Computed values

- Fe6CoGe [No. 166]: r²SCAN + spin-orbit coupling anisotropy constant K 0.87 MJ/m³, magneto-crystalline anisotropy energy E_MCA 0.073 meV per magnetic atom, anisotropy field 1.0 T, hardness parameter κ 0.48, theoretical (BH)_max 944 kJ/m³
- CrCo2Pt9 [No. 123]: r²SCAN + spin-orbit coupling anisotropy constant K -0.33 MJ/m³, magneto-crystalline anisotropy energy E_MCA -0.12 meV per magnetic atom
- HfCoIn [No. 63]: r²SCAN + spin-orbit coupling anisotropy constant K 0.29 MJ/m³, magneto-crystalline anisotropy energy E_MCA 0.098 meV per magnetic atom
- Co2NiPdN [P4/mmm]: r²SCAN + spin-orbit coupling anisotropy constant K -1.46 MJ/m³, magneto-crystalline anisotropy energy E_MCA -0.17 meV per magnetic atom
- Cr2Pd9Cu [P4/mmm]: r²SCAN + spin-orbit coupling anisotropy constant K -0.55 MJ/m³, magneto-crystalline anisotropy energy E_MCA -0.30 meV per magnetic atom
- CrGeON [No. 26]: r²SCAN + spin-orbit coupling anisotropy constant K 0.021 MJ/m³, magneto-crystalline anisotropy energy E_MCA 0.0070 meV per magnetic atom
- Cr2Fe5 [No. 139]: r²SCAN + spin-orbit coupling anisotropy constant K -1.06 MJ/m³, magneto-crystalline anisotropy energy E_MCA -0.080 meV per magnetic atom
- NaCrVSe4 [No. 6]: r²SCAN + spin-orbit coupling anisotropy constant K 0.0025 MJ/m³, magneto-crystalline anisotropy energy E_MCA 0.0013 meV per magnetic atom
- Fe2Co [No. 164]: r²SCAN + spin-orbit coupling anisotropy constant K 0.15 MJ/m³, magneto-crystalline anisotropy energy E_MCA 0.011 meV per magnetic atom, anisotropy field 0.15 T, theoretical (BH)_max 281 kJ/m³
- dichromium carbide [No. 62]: r²SCAN + spin-orbit coupling anisotropy constant K 0.083 MJ/m³, magneto-crystalline anisotropy energy E_MCA 0.0078 meV per magnetic atom
- iron digermanide [No. 12]: r²SCAN + spin-orbit coupling anisotropy constant K 0.023 MJ/m³, magneto-crystalline anisotropy energy E_MCA 0.0064 meV per magnetic atom
- L10 CoNi: r²SCAN + spin-orbit coupling anisotropy constant K 0.70 MJ/m³, magneto-crystalline anisotropy energy E_MCA 0.046 meV per magnetic atom, anisotropy field 1.2 T, hardness parameter κ 0.66, theoretical (BH)_max 398 kJ/m³; vs experimental value: Co0.5Ni0.5 (alloy, Fm-3m): magnetic anisotropy constant = -0.0108 MJ/m³ (293 K, K1; composition in %)
- Ni3Pd12Zn [No. 123]: r²SCAN + spin-orbit coupling anisotropy constant K -0.019 MJ/m³, magneto-crystalline anisotropy energy E_MCA -0.0091 meV per magnetic atom
- Mn2Bi3 [R-3c]: r²SCAN + spin-orbit coupling anisotropy constant K -3.18 MJ/m³, magneto-crystalline anisotropy energy E_MCA -1.3 meV per magnetic atom
- ZrMnPd6 [No. 123]: r²SCAN + spin-orbit coupling anisotropy constant K -0.26 MJ/m³, magneto-crystalline anisotropy energy E_MCA -0.20 meV per magnetic atom
- BaEuAg2Te2F2 [No. 99]: r²SCAN + spin-orbit coupling anisotropy constant K -0.43 MJ/m³, magneto-crystalline anisotropy energy E_MCA -0.51 meV per magnetic atom
- Li3GdSb2 [No. 164]: r²SCAN + spin-orbit coupling anisotropy constant K 0.14 MJ/m³, magneto-crystalline anisotropy energy E_MCA 0.11 meV per magnetic atom
- Fe3Co4Ga [No. 123]: r²SCAN + spin-orbit coupling anisotropy constant K -0.10 MJ/m³, magneto-crystalline anisotropy energy E_MCA -0.0084 meV per magnetic atom
- Fe6GeB2 [Immm]: r²SCAN + spin-orbit coupling anisotropy constant K 0.13 MJ/m³, anisotropy field 0.18 T, theoretical (BH)_max 231 kJ/m³
- manganese metal [No. 161]: r²SCAN + spin-orbit coupling anisotropy constant K 0.085 MJ/m³, magneto-crystalline anisotropy energy E_MCA 0.0076 meV per magnetic atom
- TaVRh2 [No. 123]: r²SCAN + spin-orbit coupling anisotropy constant K 0.15 MJ/m³, magneto-crystalline anisotropy energy E_MCA 0.054 meV per magnetic atom
- Cu3MnSe2S2 [No. 35]: r²SCAN + spin-orbit coupling anisotropy constant K 0.11 MJ/m³, magneto-crystalline anisotropy energy E_MCA 0.12 meV per magnetic atom
- ZnCr2TiO6 [No. 146]: r²SCAN + spin-orbit coupling anisotropy constant K -0.013 MJ/m³, magneto-crystalline anisotropy energy E_MCA -0.0042 meV per magnetic atom
- CrNi2 [No. 139]: r²SCAN + spin-orbit coupling anisotropy constant K 0.41 MJ/m³, magneto-crystalline anisotropy energy E_MCA 0.086 meV per magnetic atom